Simulation summary

Al2Ru (space group Fddd), Cd substitutional on Ru (Cd_Ru), 1/8 substitution | PET-OMAD-S (machine-learned potential) | substitution energy: 3.69 eV
Cu2B2SSe3 (space group C2), Zn substituting for Cu, 1 in 8 | WC (remark: doubtful: it includes the strain energy of another functional's geometry) | substitution energy: 1.29 eV
InAu2 (space group I4/mcm), (101) surface plane, t_film = 6.8 Å | r²SCAN+D3(BJ)-ATM | work function φ: 4.52 eV
Nb2TaZr (space group P4/mmm) | HSE | N(E) within ~0.4 eV of EF: 1.183 states/eV per atom | VRH shear modulus G: 36.82 GPa | modulus of elasticity (Hill average): 101.8 GPa | C11: 218.2 GPa | C12: 105.3 GPa | C13: 117.8 GPa
AlAgGeS4 (space group I-4), neutral Al vacancy (V_Al), 35 atoms per supercell, pure elements as reference | MACE-MPA-0 (machine-learned potential) | E_f: 5.28 eV
CoAgRb2Cl6 (space group P-3m1), (10-10) surface plane, t_film = 11.8 Å | TM | calculated Eg (direct): 1.258 eV
TaNiAl2 (space group P4/mmm), (110) surface, 8.0 Å film | HSE03+SOC (remark: doubtful: it includes the strain energy of another functional's geometry) | surface formation energy: 2.02 J m⁻²
betaII-MnLi2SiO4, neutral O vacancy (V_O) (site 1 of 3), 32-atom supercell | HSE (remark: doubtful: a label or description may not fit the structure that was computed) | mean outward relaxation of the nearest neighbours around the defect: -0.115 Å
NiAl (space group P-3m1), neutral Al-on-Ni antisite (next to 3 Al and 9 Ni), 54-atom cell | r²SCAN | mean outward relaxation of the nearest neighbours around the defect: 0.030 Å | largest host-atom relaxation distance: 0.134 Å
RhKSe2 (space group R-3m) | PET-MAD-S 1.6 (machine-learned potential) | VRH shear modulus G: 32.68 GPa | modulus of elasticity (Hill average): 82.59 GPa | C11: 122.4 GPa | C12: 35.70 GPa | C13: 35.87 GPa | C33: 76.69 GPa
SrYAu2Zn2 (space group P-3m1) | PET-OMAD-S (machine-learned potential) | atomic volume: 22.2 Å^3/atom
Co12IrRu3Nb8 (space group R-3m) | SevenNet-l3i5 (machine-learned potential) | atomic volume: 13.6 Å^3/atom